We ran DFT (r2SCAN) on Ta3WS6 [R3] (+0.8% uniaxial strain along [11-20]) and found that its calculated E_gap is 0.0 eV.

When RbCdF3 [P4/mmm, No. 123] (with the lattice vectors of RbCoF3) is calculated with DFT (r2SCAN), the average nearest-neighbor distance is 2.213 Å and the average distance from the Cd site to its 6 nearest neighbors is 2.047 Å.

We ran DFT (r2SCAN) on Co5Si3 [Cmmm, No. 65] and found that its formation energy is -0.4 eV/atom.

We ran DFT-LDA on In2Se3S2 [Cm, No. 8] (remark: doubtful) and found that its orientationally averaged effective hole mass (harmonic average) is 0.531 m_e.